Computed values

Crystal  Case  Method  Remark  Migration barrier into a neighboring Zr vacancy [eV]
substitutional Au on the Zr site in amorphous Zr41Si11N48  mean value over the sites sampled  RPBE on r2SCAN geometries  not checked against measurements; a learned potential made the glass; some hops don't start from their lowest state; sites were chosen for an easy hop of the host's atom  0.31
substitutional Pd on the Zr site in amorphous Zr41Si11N48  mean value over the sites sampled  r²SCAN  not checked against measurements; a learned potential made the glass; other atoms move most in some hops; some hops don't start from their lowest state; sites were chosen for an easy hop of the host's atom  0.65
substitutional Ag on the Zr site in amorphous Zr41Si11N48  mean value over the sites sampled  RPBE on r2SCAN geometries  not checked against measurements; a learned potential made the glass; some hops don't start from their lowest state; other atoms move most in some hops; sites were chosen for an easy hop of the host's atom  0.19